* gas-phase dissociative electron attachment e⁻ + TeCl(OiPr) → TeCl⁻ + OiPr: CCSD(T)//ωB97X-D3(BJ) (remark: not checked against measurements) thermochemical threshold at 0 K 0.09 eV
* CoCp2 adsorbed on fluorinated monoclinic HfO2(001), with 7.6 bridging F per nm², coverage 0.95 per nm², intact: r2SCAN+rVV10 (remark: not checked against measurements; one of several forms of this termination; the surface is metastable, as it has a lower form) Ead (negative values indicate attraction to the surface) -1.04 eV
* lead zirconate titanate 50/50 (R3m), vanadium on the Zr site: DD-RSH-CAM (remark: this method missed its lab check) highest thermodynamically stable charge state 1 e
* Si(001)-(2×1)-H surface with the in-plane lattice strained +3.0% from its unstrained value, neutral In atom on Si's site, 2.51 nm² cell: r2SCAN+rVV10 mean bond distance from In in the top atomic layer to neighbouring host atoms 2.66 angstrom, avg. In-host bond length (In in atomic layer 2) 2.61 angstrom, mean length of the In atom's bonds to the host (in the third atomic layer (between the dimer rows)) 2.58 Å, mean length of the In atom's bonds to the host (in the third atomic layer (under a dimer row)) 2.57 Å, mean length of the In atom's bonds to the host (in the fourth atomic layer (between the dimer rows)) 2.57 Å, mean length of the In atom's bonds to the host (in the fourth atomic layer (under a dimer row)) 2.54 Å
* Mg(Hf) substitutional point defect at the 180° domain wall with (010) wall plane in FE orthorhombic Pca2_1 Hf₀.₅Zr₀.₅O₂, with the tetragonal pattern kept and the polar layers in register, cations ordered in planes that alternate along c, charge -2, defect at (0, 0, 0) of the non-polar parent's cell, one defect per 53 Å² of wall, wall moving with oxygen staying in its cation tetrahedron: HSE06 on r2SCAN+rVV10 geometries (remark: not checked against measurements) intrinsic domain-wall motion barrier (no defect) for the same wall area 0.145 eV
* the gas-phase reaction SiH3(NHiPr) → SiH4 + HN=CMe2: CCSD(T)//PBE0-D3(BJ) (remark: not checked against measurements) 298 K reaction enthalpy 118.9 kJ/mol
* bare α-Al2O3(0001), reaction AlMe3 → AlMe2* + Me* (dissociative adsorption), 1.37 nm² cell: HSE06-D3(BJ)//r2SCAN+rVV10 theoretical initial band gap Eg of the thin slab with its surface states 6.16 eV, highest occupied orbital energy E_HOMO of the unreacted slab (vacuum level at zero) -7.44 eV, lowest unoccupied energy level of the starting slab with respect to vacuum -1.28 eV
* antipolar orthorhombic (Pbca) ZrO2 with Ba on 3.12% of the cation sites and compensating vacancies on 1.56% of the O sites, clamped to the polar phase's (001) plane at -1% biaxial strain, in its own lowest orientation, one quasi-random Zr31BaO63 cell: PBEsol (remark: not checked against measurements) shortest pseudocubic lattice parameter 5.002 angstrom, intermediate edge length of the pseudocubic cell 5.128 angstrom, max(apc, bpc, cpc) 5.223 angstrom
* outward hopping of B atoms at the Al₃Sc(111) surface with Al/Sc termination, 1.1 B atoms/nm², from its most stable site 2.15 to 4.3 Å deep to that up to 2.15 Å deep: RPBE + harmonic transition-state theory on rescaled rev-vdW-DF2 geometries and vibrations (remark: not checked against measurements; a host atom moved far off its site) common logarithm of the first-order rate constant (s⁻¹) at 200 °C -1.2, common logarithm of the first-order rate constant (s⁻¹) at 300 °C 1.2, common logarithm of the first-order rate constant (s⁻¹) at 400 °C 2.9
* monoclinic ZrO2 (P21/c), Te on O's site, on the O site with 3 Zr neighbours at a mean 2.09 Å, net spin 0 μB at charge +2 and 1 μB at charge +1, in a metastable form at charge +1: r2SCAN (remark: it has rearranged away from the named sites; one charge is never the lowest (negative U); such values missed their lab check) reorganization energy in charge state +2, from the optimized geometry of charge state +1 1.44 eV, Huang–Rhys factor S for relaxation in charge state +2 from the geometry of charge state +1 47, effective phonon energy at charge +2, +2/+1 configuration coordinate 27 meV, reorganization energy in charge state +1, from the optimized geometry of charge state +2 1.38 eV, Huang–Rhys factor S for relaxation in charge state +1 from the geometry of charge state +2 53, effective phonon energy at charge +1, +2/+1 configuration coordinate 22 meV
* isolated neutral P–Se atom pair, lowest electronic state found, the interaction energy over the bare nuclei's repulsion: scalar-relativistic r2SCAN (remark: not checked against measurements) screening function φ(0.5 Å) 0.0702, screening function φ(0.6 Å) 0.0471, screening function φ(0.7 Å) 0.0319, screening function φ(0.8 Å) 0.0226, screening function φ(0.9 Å) 0.0165, screening function φ(1 Å) 0.0122
* amorphous In-Ga-Zn oxide (In:Ga:Zn = 1:3:2), O atom (neighbours Ga at 1.80 Å (which has 4 O), Zn at 1.99 Å (4 O), In at 2.06 Å (4 O); 2.81 Å from the defect) at interstitial H (charge -1; as H on metal; nearest metals In at 1.8 Å, Ga at 2.7 Å, Ga at 2.7 Å, Zn at 2.8 Å and Zn at 2.9 Å): r2SCAN (remark: such values missed their lab check; a learned potential made the glass; usually not the lowest form at this charge) ¹⁷O NMR quadrupolar coupling parameter C_Q 4.22 MHz, electric field gradient asymmetry parameter 0.55
* the reactant complex of the gas-phase reaction Si(CH3)3(NHSi(CH3)3) + Si(OH)(OSiH3)3 → Si(OH)(CH3)3 + Si(CH3)3(NHSi(OSiH3)3), singlet; second reactant: a molecular model of a lone silanol; surface modeled: silica: r2SCAN-D4//ωB97X-D3(BJ) (remark: not checked against measurements) enthalpy at 298 K with respect to the infinitely separated reactants -44.8 kJ/mol
* amorphous In-Ga-Zn oxide (In:Ga:Zn = 10:1:1), O atom (bonded to 3 In; 3.57 Å from the defect) at interstitial H (charge -1; as a hydroxyl; nearest metals In at 2.4 Å, In at 2.5 Å, In at 2.6 Å, In at 2.9 Å and In at 3.1 Å): HSE06 on r2SCAN geometries (remark: such values missed their lab check; a learned potential made the glass; it may ionize in a larger cell; metals trap two of the electrons, and in HSE06 such forms are almost never as stable as charge +1) ¹⁷O NMR quadrupolar coupling parameter C_Q 5.40 MHz
* gaseous MoF3(NH2)⁻, quartet, anion of: amidotrifluoromolybdenum: ωB97M-V//ωB97X-D3(BJ) (remark: the doublet is spin-contaminated, so the true gap may differ much) ΔE_elec (doublet − quartet) 0.19 eV
* gas-phase reaction Si(SiH3)(OMe)3 → Si(SiH3)(OMe)2 + OMe: ωB97M(2)//PBE0-D3(BJ) (remark: not checked against measurements) bond dissociation enthalpy at 298 K 494.2 kJ/mol
* gaseous FeH2(CO)4⁺, quartet, rearranged, cation of: tetracarbonyldihydridoiron: ωB97X-D3(BJ) (remark: a ground state's spin is unsure) stockholder (Hirshfeld) charge on Fe 0.22 e, algebraically smallest Hirshfeld charge of an individual hydrogen atom 0.10 e, maximum Hirshfeld partial charge among the H atoms 0.11 e, unpaired spin population on iron from Hirshfeld analysis 2.79, Hirshfeld spin on each H 0.00
* bulk solid phase of MgO (Fm-3m), etch reaction MgO(s) + 2 HCl(g) + 2 CO(g) → MgCl2(CO)2(g) + H2O(g): r2SCAN+rVV10 overall ΔE per removed atom 0.57 eV
* B-doped Si₃Ge (P-4m2, 6.25% of Ge sites substituted, 7.5×10²⁰ cm⁻³), ordered alloy, periodic array of neutral dopants, at the undoped r2SCAN lattice, no spin-orbit coupling: r2SCAN (remark: not checked against measurements) theoretical undoped band-gap energy Eg0 0.553 eV
* Co monomer on Rh(100): r2SCAN+rVV10 shortest adatom–Rh bond length at the saddle point of the hop with the lowest activation energy 2.33 angstrom, vertical distance above the clean surface's outermost atom at the saddle of the minimum-barrier hop 1.86 angstrom, net Bader charge at the saddle point of the lowest-energy hopping path 0.36 e, magnitude of the adatom's Hirshfeld spin moment at the transition state of the lowest-barrier hop 2.35 μB
* NH₂ on H-terminated Si(111), all top-layer Si dangling bonds capped by H, coverage 0.87 per nm², intact: r2SCAN+rVV10 (remark: at best metastable, as a reacted form is lower in r2SCAN+rVV10; a bond of the surface opens) adsorbate-induced shift of the vacuum level -0.19 eV, absolute value of the Hirshfeld magnetic moment on the adsorbate 0.03 μB
* dissociation of gaseous Ni(PF₃)₄ into Ni(PF₃)₃ and PF₃: r2SCAN-D4//ωB97X-D3(BJ) (remark: not checked against measurements) BDE(0 K) 1.80 eV
* cobalt disilicide, B step edge (close-packed, triangular microfacet) on the (111) face, fluorite structure, unreconstructed, terrace ending in a whole Si-Co-Si layer, one layer high, from the vicinal (110) surface with terraces 4.3 Å wide, lowest-energy edge termination in PBEsol at midway chemical potentials, whose least coordinated atom is Co with 6 neighbours, stoichiometric: RPBE on rescaled PBEsol geometries (remark: the same calculation in r2SCAN+rVV10 missed its lab check) ledge formation energy per edge repeat unit 578 meV, formation energy per unit length of step edge 151.8 meV/Å
* Mo(321) surface reaction step MoO₂Cl₂(s) + SiH₃(s) → MoO₂Cl(s) + SiH₃Cl(s), with (s) denoting an adsorbed surface species: rev-vdW-DF2 (remark: this method missed its lab check; only an estimate, as no saddle converged; further bonds break past the saddle) ETS − EIS, with the reactants adsorbed separately as the initial state 1.73 eV
* OSiO adsorbate on the Ni/Si-terminated NiSi(111) facet: optB88-vdW//rev-vdW-DF2 (remark: the same calculation in rev-vdW-DF2 missed its lab check) formation energy (gas-phase references: H₂O, SiH₄, H₂) -3.06 eV
* NiAl(110) at a terrace Cl density of 1.1 per nm², etch step *Ni + *Cl → NiCl(g) (the Ni is an adatom, and takes Cl from the terrace), 0.92 nm² cell: r2SCAN+rVV10 (remark: not checked against measurements; another form of the site takes a further ligand with no barrier) reaction energy to the adsorbed products, before desorption -0.44 eV
* reaction MoFCl₅(g) + e⁻ → MoCl₅⁺(g) + F⁻(g) + e⁻: B2GP-PLYP-D3(BJ)//ωB97X-D3(BJ) (remark: not checked against measurements) thermochemical threshold at 0 K 8.52 eV
* α-quartz SiO2 (P3221), As on Si's site next to N on O's site, charge -1, spin 1/2, about C1 symmetry, nucleus: O with 1 Si at 1.60 Å and 1 As at 1.86 Å, 1.86 Å from the atom with the most spin: PBEsol on HSE06 geometries (remark: this charge is never the stable one) isotropic part of the ¹⁷O hyperfine tensor -99.8 MHz, oxygen-17 anisotropic hyperfine constant b, defined by A∥ = a + 2b -31.7 MHz, eQV_zz/h at the ¹⁷O nucleus -5.00 MHz, Voronoi spin population of the atom 0.195 electrons
* amorphous Ga-Zn-O with Ga:Zn = 1:1, Ga atom (neighbours O at 1.80, 1.83 and 1.84 Å; nearest metal Ga at 2.60 Å; 1.94 Å from the defect) at an O vacancy (charge +1; the missing O was bonded to 3 Ga; nearest metals Ga at 1.6 Å, Ga at 1.9 Å, Ga at 2.7 Å, Zn at 3.2 Å and Zn at 3.2 Å): LAK on r2SCAN geometries (remark: a learned potential made the glass; this form is never the stable one in HSE06) local s spin magnetization inside the PAW sphere 0.038 electrons, atomic p spin population (PAW sphere) 0.082 electrons, d-orbital spin population in the atom's PAW sphere 0.017 electrons
* an adlayer of MoCp on Mo/N-terminated β-Mo2N(001), 1.62 nm² cell: rev-vdW-DF2 (remark: lies above a mixture of thinner and denser layers in rev-vdW-DF2) Φ at 1.2 adsorbates per nm² 3.75 eV, average Bader charge per adsorbate at a coverage of 1.2 nm⁻² -0.03 e, Φ at 2.5 adsorbates per nm² 3.55 eV, average Bader charge per adsorbate at a coverage of 2.5 nm⁻² -0.01 e
* aluminium (Fm-3m), Al vacancy migration, path: a nearest-neighbour hop: PBEsol (remark: this method missed its lab check) migration barrier at a hydrostatic volumetric strain of -1.5% 0.651 eV, migration barrier at a hydrostatic volumetric strain of +1.5% 0.601 eV, activation energy for migration in the most favorable orientation, (111) biaxial strain of -2% 0.656 eV, activation energy for migration in the most favorable orientation, (111) biaxial strain of +2% 0.568 eV, Em under [100] uniaxial stress at -1% strain (most favourable orientation) 0.610 eV, Em under [100] uniaxial stress at +1% strain (most favourable orientation) 0.582 eV
* third transition state for Si–N bond cleavage by aqueous NH₃ in the silicon nitride cluster model Si(NH₂)₃-N(SiH₃)₂, 3 further explicit waters, etchant at 1 mol/L, associative path; at this point: Si-N breaks and H transfer: B3LYP-D4/C-PCM interatomic distance r(Si-N) for the bond to the departing group 2.676 angstrom, imaginary frequency magnitude 128 cm-1